Calculated properties

AcP2O6Cl (C2/c) was studied in r2SCAN meta-GGA, where its energy spacing of the two uppermost valence bands equals 0.01 eV.